First-principles data

* amorphous-phase InGaZnO4, H atom (neighbours Ga at 1.59 Å (which has 3 O), Zn at 2.18 Å (4 O); nearest O at 2.60 and 2.64 Å) at an O vacancy holding two H (charge 0; as two H on metals; the missing O was bonded to 1 In, 1 Ga and 1 Zn; nearest metals Ga at 1.9 Å, Zn at 2.3 Å, In at 2.5 Å, Ga at 2.8 Å and Ga at 3.1 Å): LAK on r2SCAN geometries (remark: such values missed their lab check, which had only other elements; a learned potential made the glass; includes a lasting rearrangement of the glass) C_Q (e²qQ/h) of ²H 0.071 MHz, electric field gradient asymmetry parameter 0.16
* amorphous In-Ga-Zn-O (In:Ga:Zn = 3:1:2), H atom (of a hydroxyl; nearest O at 0.966 and 2.64 Å; its O has In at 2.17 Å (which has 6 O), In at 2.27 Å (5 O); H at 1.98 Å) at an O vacancy holding two H (charge +2; as one H on metal and a hydroxyl; the missing O was bonded to 2 In and 1 Ga; nearest metals Ga at 1.8 Å, In at 2.2 Å, In at 2.4 Å, Ga at 3.4 Å and Zn at 3.5 Å): HSE06 on r2SCAN geometries (remark: such values missed their lab check, which had only other elements; a learned potential made the glass) C_Q (e²qQ/h) of ²H 0.306 MHz, electric field gradient asymmetry parameter 0.03